[DFT-r2SCAN] WMnB [#12]: density of states at the Fermi energy = 0.30 per eV per atom